{"compound": "Cd3Se2Te", "space_group": "Imm2", "system": "(010) surface, 6.6 Å film", "method": "EV93", "E_vac − E_CBM [eV]": 3.45}
{"compound": "Hf2ZrSiC4", "space_group": "P3m1", "system": "(11-20) surface, 7.0 Å film", "method": "DFT-r2SCAN", "E_vac − E_CBM [eV]": 2.57}